Computed values

[r2SCAN+U] V0.75Ti2.25O5 [P-1], random-alloy phase: mean magnitude of m_s(Ti) inside atomic spheres = 0.32 μB, mean magnitude of m_s(V) inside atomic spheres = 1.76 μB
[DD-RSH-CAM] SbP5O14 [Pnma], C on O's site, site 8d at 0.12 0.5 0.68: double donor level (1+/2+) above E_v = 2.37 eV, double donor level (1+/2+) below E_c = 5.92 eV, double acceptor level (2−/1−) above E_v = 4.40 eV, double acceptor level (2−/1−) below E_c = 3.90 eV